Simulation summary

[r²SCAN+rVV10] Pca2_1 Hf0.5Zr0.5O2 (011) slab in vacuum (7 cation layers), polar axis c, Hf and Zr in alternate planes, bare (remark: not checked against measurements; includes the effect of the field from its faces' net charge; it may have no barrier to the lower form; only metastable): surface excess stress per side of the slab, parallel to the 5.25 Å cell axis (negative if compressive) = -1.20 N/m, surface excess stress per side of the slab, at right angles to the 5.25 Å cell axis (negative if compressive) = 2.74 N/m, magnitude of the excess stress σ_xy per face (x along the 5.25 Å cell edge) = 1.65 N/m